{"compound": "gas-phase reaction TiCp2Cl2 + NH3 → TiCpCl2(NH2) + CpH", "method": "PBE0-D3(BJ)", "remark": "not checked against measurements; the barrier from the reactants' complex may be much higher", "ΔH^‡ at 298 K for one step, referenced to isolated reactants [kJ mol⁻¹]": 103.6, "Eyring activation entropy of one step at 298 K and 1 bar, with separated reactants as reference [J/(mol K)]": -128}
{"compound": "OZn", "system": "zinc vacancy, charge -1, spin 1/2, about Cs symmetry, nucleus: Zn with 4 O at 1.94 to 2.00 Å, 2.0 Å from the atom with the most spin, mean of 2 alike", "method": "PBEsol on HSE06 geometries", "quadrupole coupling constant of ⁶⁷Zn [MHz]": 12.1, "Voronoi spin population of the atom [electrons]": 0.011}
{"compound": "Si(CH3)3(N(C(CH3)(NCH(CH3)2))(CH(CH3)2)) adsorbed on Cu(111)", "method": "detailed balance with unit sticking on rev-vdW-DF2", "remark": "this method missed its lab check on binding energies", "base-10 logarithm of the desorption rate constant in s⁻¹ at 200 °C": 9.2, "base-10 logarithm of the desorption rate constant in s⁻¹ at 300 °C": 10.7, "base-10 logarithm of the desorption rate constant in s⁻¹ at 400 °C": 11.7}
{"compound": "gas-phase ligand exchange Ru(CH3)Cp(CO)2 + AlH3 → RuHCp(CO)2 + AlH2(CH3)", "method": "ωB97X-D3(BJ)", "molar reaction entropy ΔrS at T = 298 K and p = 1 bar [J/(mol K)]": 30.5, "zero-point energy difference (products minus reactants) [kJ mol⁻¹]": 1.3}
{"compound": "the aqueous half-reaction [MoO2F3(OH)]²⁻ + H⁺ + e⁻ ⇌ [MoOF3(OH)2]²⁻", "method": "PBE0-D3(BJ)/SMD//B3LYP-D4 with no outer waters", "remark": "the same calculation in ωB97M-V/SMD missed its lab check; the method's mean absolute error on like measurements is 0.38 V", "standard electrode potential vs SHE [V]": 0.15}
{"compound": "C54 TiSi2(001)-on-C54 TiSi2(001) contact with 3.4 × 10¹⁴ atoms cm⁻² of interfacial carbon", "system": "layers listed bottom to top, close-packed rows aligned, a < b < c setting", "method": "LAK + Landauer transport", "remark": "the same calculation in r2SCAN missed its lab check on sharp joins of pure metals; an idealized interface", "specific resistance [fΩ m²]": 1.39, "⟨R⟩, average electron reflection probability [%]": 43.0, "specific Landauer conductance (per unit area) [×10¹⁵ S/m²]": 0.3093}
{"compound": "amorphous phase of Hf2Si2O5N2", "system": "reaction Hf-O + HF → Hf-F + H-O of one molecule with one Hf-O bond, at one 2.04 Å bond picked for a low transition state, with the attacked Hf bonded to 2 N and 3 O, and the leaving O to 3 Hf at angles of 100° and 143° to the bond, with the molecule beside it, before it reacts", "method": "r2SCAN+rVV10", "remark": "a learned potential made the glass", "distance between the attacked Hf and the leaving O [Å]": 2.03, "distance from the molecule-derived F to the attacked Hf site [Å]": 2.54, "internuclear distance r from the transferred H to the F of the attacking molecule [Å]": 0.96, "leaving O–transferred H separation [Å]": 2.98}
{"compound": "methyl-terminated amorphous SiO2 with residual OH (2.8 Si-CH3 and 1.4 OH per nm²), a model of SiOCH", "system": "RuO4 adsorbed, lateral cell area: 1.45 nm²", "method": "transition-state theory on optB88-vdW//r2SCAN+rVV10", "remark": "not checked against measurements; a lower, reacted state exists; one patch of a glass that a learned potential made; the slab may have a lower form", "kB T² d ln k_des/dT for molecular desorption at 250 °C [eV]": 0.58, "log10 of the rate coefficient for molecular desorption in s⁻¹ at 150 °C": 8.5, "log10 of the rate coefficient for molecular desorption in s⁻¹ at 250 °C": 9.8, "log10 of the rate coefficient for molecular desorption in s⁻¹ at 350 °C": 10.7, "log10 of the rate coefficient for molecular desorption in s⁻¹ at 450 °C": 11.3}
{"compound": "a-Si3N4 slab terminated by NH2 (4.3 nm⁻²) and NH (4.3 nm⁻²)", "system": "reaction [C6H5S]* + HfCp(NMe2)3 → NMe2* + [C6H5S]Hf(C5H5)(NMe2)2 (HfCp(NMe2)3 = (cyclopentadienyl)tris(dimethylamido)hafnium) at a full inhibitor layer of benzenethiol (bound by PhSH + NH2* → C6H5S* + NH3; 3.4 per nm²), 10 Pa gas pressure, 1.16 nm² cell", "method": "transition-state theory on r2SCAN+rVV10", "remark": "not checked against measurements; from a constrained structure, not a true saddle; its edge-sharing tetrahedra may be unusually reactive; one patch of a glass that a learned potential made; the final products' energy is unknown; the slab has a lower form; with estimated vibrations", "common logarithm of the net per-site reaction rate in s⁻¹ at 150 °C, competition from other reactions ignored": -64.1, "common logarithm of the net per-site reaction rate in s⁻¹ at 250 °C, competition from other reactions ignored": -52.7, "common logarithm of the net per-site reaction rate in s⁻¹ at 350 °C, competition from other reactions ignored": -44.9}
{"compound": "β-CSi", "system": "beryllium incorporated on the carbon sublattice", "method": "r2SCAN with HSE06 band edges", "remark": "a further charge may be stable", "upper limit of the stable charge-state range [e]": 4, "lower end of the stable charge-state range [e]": -1}
{"compound": "the gas-phase reaction Pt(CO)4 → Pt(CO)3 + CO", "method": "a collision-limit estimate on ωB97M-V//PBE0-D3(BJ)", "remark": "not checked against measurements; at the collision or kT/h limit", "log10 of the upper limit to the high-pressure-limit rate constant (s⁻¹) at 300 °C": 13.1, "log10 of the upper limit to the high-pressure-limit rate constant (s⁻¹) at 400 °C": 13.1}
{"compound": "regular Al-O bond near the interface of Al2O3 on Ga-terminated GaAs(001)", "system": "1.2 Å into the amorphous Al2O3 from interface 1, the upper cation-terminated (001) face of GaAs against Al2O3, total charge 0, reaction: Al-O + HF → Al-F + H-O", "method": "DFT-r2SCAN", "remark": "one path at one site in one model; the bonds that change differ from those named; may include a change elsewhere in the stack; the start is hardly a minimum; only H's modes are counted; not checked against measurements", "vibrational zero-point term in the forward activation barrier for ¹H [eV]": -0.031, "ZPE correction to the forward barrier (D) [eV]": -0.022, "ΔE_ZPE,rev (H) [eV]": -0.050, "zero-point shift of the backward barrier, ²H [eV]": -0.036, "reaction-energy shift from zero-point motion for ¹H [eV]": 0.020, "ΔZPE of reaction for D [eV]": 0.014}
{"compound": "CTa", "space_group": "#225", "system": "under uniaxial tension along [100], all other stress components relaxed", "method": "DFT-r2SCAN", "remark": "past the first instability in r2SCAN", "lateral strain normal to both the tensile axis and [010] at 7.5% elongation [%]": -1.0, "lateral strain normal to both the tensile axis and [010] at 10% elongation [%]": -1.3, "lateral strain normal to both the tensile axis and [010] at 12.5% elongation [%]": -1.6, "lateral strain normal to both the tensile axis and [010] at 15% elongation [%]": -1.9, "lateral strain normal to both the tensile axis and [010] at 17.5% elongation [%]": -2.2, "lateral strain normal to both the tensile axis and [010] at 20% elongation [%]": -2.4}
{"compound": "SiY", "space_group": "#63", "system": "Y–Si vacancy pair", "method": "PBEsol + transition-state theory with r2SCAN vibrations", "remark": "the same calculation in r2SCAN missed its lab check on diffusion in compounds; a lower path may exist", "log10 of the defect diffusion coefficient along the c axis in cm²/s at 300 °C": -13.9}
{"compound": "the aqueous cleavage of the Si-O bond of Si(OH)F2-OSiH3 (a cluster model of SiO2) by HF2⁻ with NH4⁺", "system": "3 further explicit waters, etchant at 1 mol/L, its parts already together, associative path", "method": "ωB97M-V/SMD//B3LYP-D4", "remark": "this method missed its lab check; the change with temperature is unreliable", "Gibbs free energy barrier at 80 °C (largest rise from the reactants or any preceding minimum) [kJ mol⁻¹]": 43.6, "log10 of the per-bond transition state theory rate in s⁻¹ at 80 °C with 1 M preformed etchant complex": 6.4}
{"compound": "a free-standing (101) film of 6 cation layers cut from tetragonal (P42/nmc) Hf0.5Zr0.5O2", "system": "indexed on a 3.6 × 3.6 × 5.2 Å cell, Hf and Zr in alternate planes, with 2 H2O taken up on each face per 45 Å² cell", "method": "r2SCAN+rVV10", "remark": "not checked against measurements; sensitive to the arrangement of H", "magnitude of the vacuum-level offset between the two faces [eV]": 0.16, "ionisation energy change ΔIE from the bare film (bulk band-edge reference, two-face average) [eV]": -0.53}